| Formula | Case | Functional | Remark | Result |
|---|---|---|---|---|
| aminated monoclinic HfO2(001), with 3.8 bridging NH2 and 3.8 bridging OH per nm², then modified (NH2 replaced by Cl: 0.9 per nm²) | recoil ejection of HfCl from the surface, one trajectory at 0 K in a 1.06 nm² cell, HfCl recoiling as a unit along the outward normal with 17.14 eV, with 5 Hf-O bonds to the surface and Hf 2.54 Å under the highest atom, departing fragment: kicked atoms with clinging ligands, less any broken away | r²SCAN molecular dynamics | may be off, as the trajectory didn't conserve energy well | rise of the departing fragment (at 281.8 fs) 6.51 Å; rise of the departing fragment (at 314.8 fs) 7.02 Å; rise of the departing fragment (at 347.8 fs) 7.51 Å |
| rearranged form of amorphous InGaZnO4 with OH, then modified (OH replaced by F: 6.9 per nm²) | recoil ejection of GaF from the surface, kick along the outward normal to the group GaF as a whole with ligands that it shared with its neighbours, which has 3 Ga-O, 1 Ga-F and 1 F-In bonds to the surface and whose Ga lies 1.70 Å below the highest atom, 1.16 nm² cell at 0 K, one trajectory after a recoil of 14.17 eV, the departing fragment being the kicked atoms with any ligands that hung on them, less any that have broken away | r²SCAN molecular dynamics | a learned potential made the glass | rise of the departing fragment (at 9.58 fs) 0.52 Å; rise of the departing fragment (at 20.52 fs) 1.04 Å; rise of the departing fragment (at 32.73 fs) 1.55 Å; rise of the departing fragment (at 46.6 fs) 2.07 Å; rise of the departing fragment (at 61.71 fs) 2.58 Å; rise of the departing fragment (at 78.16 fs) 3.08 Å |